Crystal & Symmetry & Functional & Remark & Result \\
\hline
K2LiBO3 & C2 & r²SCAN & - & electronic dielectric constant 2.47; ionic permittivity 6.19; refractive index 1.57; birefringence 0.048; reflectance R (hν < E$_g$) 0.050; electronic polarizability 7.42 Å³ per formula unit \\
Sn$_2$FeF$_{11}$ & Ibam, #72 & r²SCAN+U & has imaginary modes; without LO-TO splitting & highest Γ-point phonon frequency 687 1/cm \\